Simulation summary

compound; symmetry; case; theory; remark; result
clean W(110) surface; -; "HfI4 adsorbed on a full inhibitor layer of acetic acid (bound by AcOH → C2H3O2* + ½ H2; 7.4 per nm²), 1.48 nm² surface unit cell"; optB88-vdW//r2SCAN+rVV10; not checked against measurements; molecular adsorption energy (negative if bound) -0.64 eV
monoclinic ZrO2; P21/c; interstitial O next to interstitial O, charge +1, spin 1/2, about C1 symmetry, nucleus: O with 1 O at 1.36 Å and 3 Zr at 2.22 to 2.83 Å, part of the defect and with the most spin; DD-PBE0 on HSE06 geometries; the sign means little, as η is near 1; quadrupole coupling eQVzz/h of ¹⁷O 14.0 MHz
α-cristobalite SiO2 (101) with silanol number α_OH = 4.9 nm⁻² (single silanols); -; "C atom (in C12H31MoN4; bonded to N and 3 C; C-N 1.48 Å, C-C 1.52 to 1.53 Å) of the adsorbed product of the step O-H* + Mo(NtBu)2(NMe2)2 → O-Mo(NtBu)(NHtBu)(NMe2)2*, coverage 0.61 × 10¹⁴ cm⁻²"; PBEsol ΔSCF on r2SCAN+rVV10 geometries; "its lab check passed, but had no case like this; the product may have lower forms"; core-level C 1s binding energy (from the vacuum level of the adsorbate-free surface, calibrated to one measured line) 291.16 eV
electron-impact ion-pair formation from gas-phase CoI(CO)2 giving Co(CO)2⁺ and I⁻; -; -; B2GP-PLYP-D3(BJ)//ωB97X-D3(BJ); not checked against measurements; thermochemical threshold energy at 0 K 6.73 eV
adsorbed HCl on bare Cu(100); -; molecular adsorbate, areal density 0.99 nm⁻²; r2SCAN+rVV10; at best metastable, as a reacted form is lower in r2SCAN+rVV10; "deformation energy of the surface 0.01 eV; deformation energy of the adsorbate 0.01 eV; interaction energy of the deformed adsorbate and surface -0.32 eV; nonlocal dispersion term of the adsorption energy -0.14 eV; zero-point energy change on adsorption 0.01 eV; highest harmonic wavenumber of the adsorbate 2653 cm-1"
corundum (Al2O3); -; bromine-for-oxygen substitution (BrO); r2SCAN meta-GGA; -; "unpaired electrons (charge +3) 0.0; unpaired electrons (charge +2) 1; unpaired electrons (charge +1) 0.0; unpaired electrons (charge 0) 1; local moment on the Br atom (charge +2, in its PAW sphere) 0.27 μB"
the gas-phase ion-pair formation e⁻ + AcOH → OAc⁺ (rearranged) + H⁻ + e⁻; -; parent molecule: acetic acid; ωB97M-V//ωB97X-D3(BJ); not checked against measurements; thermochemical threshold energy at 0 K 11.52 eV
Ga2O3 with an amorphous structure; -; Ga atom (bonded to 5 O at 1.91 to 1.93 Å), pristine structure from quench run 2; r2SCAN meta-GGA; "such values missed their lab check; a learned potential made the glass"; "quadrupole coupling C_Q of ⁷¹Ga 14.8 MHz; field-gradient asymmetry η 0.80"